DFT results

We ran r²SCAN on Si3(BO3)4 [I-43d] and found that its formation energy is -2.74 eV per atom.

We ran r²SCAN on Rb6BaBi4Zr4O18 [P2/m] and found that its formation energy is -2.39 eV per atom.

We ran r2SCAN+rVV10 on Zn2NiAl4Ge4S12 [I-42m] and found that its formation energy is -0.67 eV per atom.

We ran r²SCAN on MgScZrTi2N5 [R3m] and found that its formation energy is -1.82 eV per atom.

We ran r²SCAN on TcAlGe [Cmcm] and found that its formation energy is -0.42 eV per atom.

We ran r²SCAN on In2Zr7N8 [P-6m2] and found that its formation energy is -1.63 eV per atom.

When RbBa4CuTa2Nb4O20 [Pm] is calculated with r²SCAN, the formation energy is -2.98 eV per atom.

When TaNi [R-3m] is calculated with r²SCAN, the formation energy is -0.26 eV per atom.

When Cd2BeTe3 [P21/c] is calculated with r2SCAN+rVV10, the formation energy is -0.45 eV per atom.

We ran HSEsol on Ag8In8AsTe7S7At [P1] (ISPIN = 1) and found that its formation energy is -0.39 eV per atom.

When Au2GeP3 [P2/c] is calculated with r²SCAN, the formation energy is -0.13 eV per atom.

When GdIn11Ge6Te36 [P1] is calculated with r2SCAN+rVV10, the formation energy is -0.19 eV per atom.